Calculated properties

formula, theory, remark, energy penalty for substitutional occupancy by O relative to its most stable state there [eV], interstitial oxygen energy relative to the most stable oxygen state there [eV]
oxygen diffusion along the Σ5 (310)[001] symmetric tilt grain boundary in fcc rhodium, PBEsol, the same calculation in r2SCAN missed its lab check, 0.44, 0.00